DFT results

DFT (r2SCAN) predicts that Y4As3S in I4/mmm has a B0 of 86 GPa.
DFT (r2SCAN) predicts that the yttrium mercury oxide Y₂HgO₄ in C2/m has a shear modulus of 53 GPa and a Young modulus of 138 GPa.